We ran ωB97M-V//ωB97X-D3(BJ) on gaseous Hf(OMe)4(py) (name: tetramethoxo(pyridine)hafnium) (remark: not checked against measurements) and found that its IP_vert is 9.11 eV, its adiabatic ionization energy is 7.92 eV, its EA_ad is 0.49 eV and its negative-ion vertical detachment energy is 1.02 eV.

We ran PBE0-D3(BJ)//ωB97X-D3(BJ) on gaseous SbMe2Ph (name: dimethyl(phenyl)antimony) (remark: not checked against measurements) and found that its IP_vert is 8.24 eV and its adiabatic ionization energy is 7.54 eV.

We ran CCSD(T)//ωB97X-D3(BJ) on gaseous InCl2(NEtMe) (name: dichloro(ethylmethylamido)indium) (remark: not checked against measurements) and found that its IP_vert is 8.59 eV, its electron affinity at the fixed neutral geometry is 0.36 eV, its EA_ad is 1.78 eV and its negative-ion vertical detachment energy is 2.58 eV.

When gaseous Mn(SiH3)(CO)4 (name: tetracarbonyl(silyl)manganese) is calculated with ωB97M-V//ωB97X-D3(BJ) (remark: not checked against measurements), the IP_vert is 8.59 eV, the adiabatic ionization energy (AIE) including structural rearrangement of the cation is 7.49 eV and the negative-ion vertical detachment energy is 2.77 eV.